DFT results

With PET-OMat-S+D3(BJ) (machine-learned potential), we obtain for the neutral point defect Se_Te in Cd4SSeTe2 [#25] (supercell size: 32 atoms, reference: pure elements) a formation energy of -0.43 eV.
With vdW-DF-cx, we obtain for a neutral Pd vacancy in La5Pd2Au [I4/mcm] (32-atom cell, from the pure elements) (remark: doubtful: it includes the strain energy of another functional's geometry) a formation energy of 2.49 eV.
With r2SCAN+rVV10, we obtain for a neutral Br vacancy in Y2O2BrI [P4mm] (48-atom cell, from the pure elements) a formation energy of 4.64 eV.
Calculations on the neutral point defect P_Ta in As2Nb5P4Ta [#1] (supercell size: 48 atoms, reference: pure elements) with HSE06 (remark: doubtful: it includes the strain energy of another functional's geometry) yield a formation energy of 4.75 eV.
With PBEsol, we obtain for the neutral point defect V_Fe (site 5 of 6) in Fe13Ga9 [#12] (44-atom cell, Fe-rich growth conditions) a formation energy of 0.55 eV.
Calculations on the neutral point defect Cd_Hg in CdGeHgSe4 [#82] (supercell size: 35 atoms, reference: pure elements) with vdW-DF3-opt2 (remark: doubtful: it includes the strain energy of another functional's geometry) yield a formation energy of -0.79 eV.
With r2SCAN+SOC, we obtain for a neutral N vacancy (next to 1 Y and 5 Zr) in YZr3N4 [Cmmm] (32-atom cell, from the pure elements) a formation energy of 3.75 eV.
With PET-MAD-S 1.6 (machine-learned potential), we obtain for the neutral point defect Al_Ti (site 5 of 5) in titanium monoaluminide [#156] (40-atom cell, Al-rich growth conditions) a formation energy of -0.40 eV.
Calculations on the neutral point defect V_Sc in MgZn2-type ScTc2 (36-atom cell, Sc-rich growth conditions) with optB88-vdW (remark: doubtful: it includes the strain energy of another functional's geometry) yield a formation energy of 4.15 eV.
With LDA, we obtain for the neutral point defect V_Al (site 2 of 2) in Ag6Al6Ca [#12] (supercell size: 26 atoms, reference: pure elements) (remark: doubtful: it includes the strain energy of another functional's geometry) a formation energy of 0.82 eV.
With SevenNet-l3i5 (machine-learned potential), we obtain for the neutral point defect V_Ti (site 1 of 2) in Cr2N5NbTi2 [#107] (supercell size: 50 atoms, reference: pure elements) (remark: not the ground state) a formation energy of 3.71 eV.
With PET-OMAD-S (machine-learned potential), we obtain for a neutral Ag vacancy in Ag6InGa8 [R-3] (30-atom cell, from the pure elements) a formation energy of 0.46 eV.
Calculations on the neutral point defect V_Pt (next to 1 S and 5 Te) in a sheet of Pt2STe3 (supercell size: 36 atoms, reference: pure elements) with WC (remark: doubtful: it includes the strain energy of another functional's geometry) yield a formation energy of 2.51 eV.
With HSE06, we obtain for a neutral Pd vacancy in Sr3Pd6Bi2Sb [P-3m1] (36-atom cell, from the pure elements) (remark: doubtful: it includes the strain energy of another functional's geometry) a formation energy of 1.09 eV.
With r²SCAN, we obtain for a neutral As vacancy (next to 2 Ga and 2 In) in In3Ga3P4As2 [Pmm2] (24-atom cell, from the pure elements) a formation energy of 2.69 eV.
Calculations on a neutral Ga vacancy in Cu4GaGe [C2/m] (24-atom cell, from the pure elements) with MACE-MPA-0 (machine-learned potential) yield a formation energy of 1.21 eV.